Crystal	Symmetry	Case	Functional	Remark	Result
scandium interstitial in hydrogenated silicon nitride glass (SiN:H), 20 at.% hydrogen	-	E_F = E_CBM − E_g/2	PBEsol on r2SCAN geometries	not checked against measurements; the glass is a bond-switching model; the guest binds to a flaw of the glass in some cells	most stable charge state 1 e
wurtzite AlN	P63mc	Hf on Al's site next to Ti on Al's site, charge +1, spin 1/2, about Cs symmetry, nucleus: Hf with 5 N at 2.01 to 2.90 Å, part of the defect, 3.15 Å from the atom with the most spin	r2SCAN on HSE06 geometries	-	net spin on the atom (in its Voronoi cell) 0.047 electrons
the gas-phase abstraction IrCl(CO)3 + SiH3 → Ir(CO)3 + SiH3Cl	-	-	ωB97X-D3(BJ)	-	activation entropy at 298 K and 1 bar (from separated reactants, doublet path) -159.0 J/(mol K); zero-point contribution to the activation enthalpy (from separated reactants, doublet path) 8.7 kJ/mol
a-In-Y-O (In:Y = 5:1) containing an H_i defect	-	-	DFT-r2SCAN	a learned potential made the glass; not checked against measurements; in r2SCAN it would probably ionise first at some sites	standard deviation over sites of the lowest single-hop barrier (charge -1, H moves among the metals) 0.33 eV
α-quartz silicon(IV) oxide	-	Mg–Cu complex (Mg_{Si}–Cu_{i}), charge +2, spin 3/2, about C1 symmetry, nucleus: O with 1 Si at 1.68 Å and 1 Mg at 1.95 Å, with the most spin	DFT-HSE06	-	principal ¹⁷O hyperfine value (smallest in size) 28.5 MHz; principal ¹⁷O hyperfine value (middle in size) 28.7 MHz; principal ¹⁷O hyperfine value (largest in size) -101 MHz; core-polarization part of the isotropic ¹⁷O hyperfine coupling 35.9 MHz
dissociation of Si2H6* into SiH3SiH2* and H* on the Si-terminated Mo3Si(110) surface precovered with 8.9 Si atoms/nm²	-	A = 1.35 nm²	r2SCAN+rVV10//rev-vdW-DF2	not checked against measurements	reaction energy (each species adsorbed separately) -1.24 eV
gallium zinc oxide (amorphous, 1 Ga per 2 Zn)	-	O atom (bonded to 1 Ga and 2 Zn at 1.87 to 1.92 Å), defect-free, melt-quenched sample 5	r2SCAN with semicore states	such values missed their lab check; a learned potential made the glass	quadrupole coupling C_Q of ¹⁷O 4.68 MHz
Pt2Si (diplatinum silicide)	I4/mmm	suspended 0.63 nm diameter [001]-oriented nanowire, 12 atoms per unit cell, composition Pt8Si4	DFT-r2SCAN	-	mean change in bond length on relaxing from the ideal cut -2.0 %; largest distance between nuclei across the wire 4.6 Å